Computed values

r2SCAN+rVV10 gives wurtzite-structure GaN containing 16.7 at.% strontium and 16.7 at.% germanium relative to total cations (cell relaxed to zero stress, single Ga32Sr8Ge8N48 SQS, all units switched together via the layered hexagonal phase) (remark: this method missed its lab check; real films switch at far lower fields) an intrinsic switching field from the maximum slope of the energy path, forward of 50.2 MV/cm and an ideal coercive field from the steepest point of the switching energy profile, backward of 50.0 MV/cm.
HSE06 on r2SCAN geometries gives a Zn atom (bonded to 3 O and 1 H; to 4 O without the defect; 1.73 Å from the defect) at an O vacancy holding one H (charge -1; as H on metal; the missing O was bonded to 2 In and 2 Zn; nearest metals Zn at 1.7 Å, Zn at 2.0 Å, In at 2.1 Å, In at 2.1 Å and In at 3.1 Å) in amorphous InGaZnO_x (In/Ga/Zn molar ratio 1/1/2) (remark: such values missed their lab check; a learned potential made the glass; it may ionize in a larger cell; metals trap two of the electrons, and in HSE06 such forms are almost never as stable as charge +1) a C_Q(⁶⁷Zn) of -23.6 MHz.
ωB97X-D3(BJ) predicts that gaseous SiCl2(NH2)2 has a dipole moment of 2.42 D.
G0W0@ωB97X-D3(BJ)//ωB97X-D3(BJ) predicts that gaseous Ge(vinyl)2 (name: divinylgermanium) has an ionization energy of occupied level 7, counted from the highest, degenerate levels grouped of 15.1 eV, an ionization energy of occupied level 8, counted from the highest, degenerate levels grouped of 15.8 eV, an ionization energy of occupied level 9, counted from the highest, degenerate levels grouped of 16.7 eV, an ionization energy of occupied level 10, counted from the highest, degenerate levels grouped of 18.6 eV and an ionization energy of occupied level 11, counted from the highest, degenerate levels grouped of 19.4 eV.